First-principles data

Task: estimate the r²SCAN result for orthorhombic C1 S2 Y3 in Immm, #71.
Answer: formation energy -1.80 eV per atom